Computed values

A surface O atom (bonded to H and Zn, and to Zn of the adsorbate; donating an H bond to O; 0.6 Å above the adsorbate-free surface's top heavy atom) beside intact adsorbed ZnEt2 on hydroxylated wurtzite ZnO(0001), with 5.6 bridging OH per nm² (coverage 0.92 per nm²) was studied in r²SCAN ΔSCF on r²SCAN+rVV10 geometries (remark: its lab check passed, but had no case like this; the slab has an unscreened polarization field; the slab's own field lowers the top's lines by roughly 0.2 eV against the substrate's; at best metastable, as a reacted form is lower; a bond of the surface opens), where its O 1s core-level binding energy (CLBE, from the surface's pre-adsorption vacuum level, aligned to one measured peak) equals 533.86 eV, its XPS chemical shift of O 1s from the substrate component equals 0.58 eV and its initial-state component of the O 1s binding energy shift with respect to the substrate line equals -0.30 eV.

An O atom (bonded to C and Si) of intact adsorbed SiPh(OMe)3 on amorphous Al₂O₃ bearing 7.2 OH groups per square nanometer (0.45 nm⁻² coverage) was studied in PBEsol ΔSCF on r²SCAN+rVV10 geometries (remark: its lab check passed, but had no case like this; one small patch, and a learned potential made the glass; the surface is metastable, as it has a lower form), where its O 1s core-level binding energy (CLBE, from the surface's pre-adsorption vacuum level, aligned to one measured peak) equals 538.02 eV and its XPS chemical shift of O 1s from the substrate component equals 1.98 eV.

Within r²SCAN ΔSCF on r²SCAN+rVV10 geometries, a surface O atom (bonded to H and Zr, and to Zn of the adsorbate; 0.4 Å above the adsorbate-free surface's top heavy atom) beside intact adsorbed ZnEt2 on hydroxylated monoclinic ZrO₂(1̄11) surface (4.5 bridging OH/nm²) (0.75 nm⁻² coverage) (remark: its lab check passed, but had no case like this; a bond of the surface opens) is found to have an O 1s core-level binding energy (CLBE, from the surface's pre-adsorption vacuum level, aligned to one measured peak) of 535.93 eV, a XPS chemical shift of O 1s from the substrate component of 1.27 eV, an initial-state component of the O 1s binding energy shift with respect to the substrate line of 0.24 eV and a final-state term of ΔE_B(O 1s) relative to the substrate peak of 1.03 eV.

An O atom (bonded to 2 Hf at 1.89 to 2.12 Å and 1 Ta at 2.22 Å; 3.1 Å from the defect's centre; 2.0 Å into the monoclinic HfO2(001) from the electrode's outer plane) at Cl on O's site (2.2 Å into the monoclinic HfO2(001) from the electrode's outer plane) in a stack of TaN–monoclinic HfO₂–TaN junction with all three layers (001)-oriented was studied in LAK ΔSCF on r²SCAN geometries (remark: atoms' shifts narrowly missed their lab check; one small model of the interface; the stack has a lower, rebuilt form; the oxide's binding energies are probably too high), where its Fermi-level-referenced O 1s binding energy (calibrated with one measured line) equals 531.75 eV.

An O atom (bonded to 2 Si of the surface) of adsorbed atomic O on (100)-oriented Si₀.₅Ge₀.₅ in the 2×1 dimer reconstruction with one chemisorbed Cl at every dimer atom (0.82 nm⁻² coverage) was studied in HSE06 ΔSCF on r²SCAN+rVV10 geometries (remark: one random arrangement of the alloy; a bond of the surface opens), where its O 1s core-level binding energy (CLBE, from the surface's pre-adsorption vacuum level, aligned to one measured peak) equals 537.12 eV.

A surface O atom (bonded to 2 Hf, and to Al of the adsorbate; level with the adsorbate-free surface's top heavy atom) beside intact adsorbed AlMe3 on clean (001)-oriented monoclinic HfO₂ surface (0.95 nm⁻² coverage) was studied in r²SCAN ΔSCF on r²SCAN+rVV10 geometries (remark: its lab check passed, but had no case like this; the surface is metastable, as it has a lower form; at best metastable, as a reacted form is lower), where its O 1s core-level binding energy (CLBE, from the surface's pre-adsorption vacuum level, aligned to one measured peak) equals 535.94 eV, its XPS chemical shift of O 1s from the substrate component equals -0.10 eV, its initial-state component of the O 1s binding energy shift with respect to the substrate line equals -0.40 eV and its final-state term of ΔE_B(O 1s) relative to the substrate peak equals 0.30 eV.

Within r²SCAN ΔSCF on r²SCAN+rVV10 geometries, a surface O atom (bonded to 2 Ga, and to Sn of the adsorbate; 1.7 Å below the adsorbate-free surface's top heavy atom; one of 2 alike) beside the adsorbed product of the step O-H* + O-Sn(NMe2)3* → (O)2Sn(NMe2)2* + HNMe2 (earlier: Sn(NMe2)4 binds at O-H and loses NMe2 as HNMe2) on hydroxylated β-Ga₂O₃(010) surface with 5.8 terminal and 5.8 bridging OH groups per nm² (0.73 nm⁻² coverage) (remark: its lab check passed, but had no case like this; the product may have lower forms) is found to have an O 1s core-level binding energy (CLBE, from the surface's pre-adsorption vacuum level, aligned to one measured peak) of 535.38 eV, a XPS chemical shift of O 1s from the substrate component of -0.36 eV, an initial-state component of the O 1s binding energy shift with respect to the substrate line of -0.27 eV and a final-state term of ΔE_B(O 1s) relative to the substrate peak of -0.09 eV.

A surface O atom (bonded to Zn and Ga, and to Ti of the adsorbate; 0.5 Å below the adsorbate-free surface's top heavy atom) beside the adsorbed product of the step O-Ti(NMe2)3* + H2O → O-Ti(NMe2)2(OH)* + HNMe2 (earlier: Ti(NMe2)4 binds at O-H and loses NMe2 as HNMe2) on amorphous InGaZnO₄ bearing 6.9 OH groups per square nanometer (0.86 nm⁻² coverage) was studied in PBEsol ΔSCF on r²SCAN+rVV10 geometries (remark: its lab check passed, but had no case like this; one small patch, and a learned potential made the glass; the surface is metastable, as it has a lower form; the product may have lower forms), where its O 1s core-level binding energy (CLBE, from the surface's pre-adsorption vacuum level, aligned to one measured peak) equals 534.76 eV and its XPS chemical shift of O 1s from the substrate component equals 0.11 eV.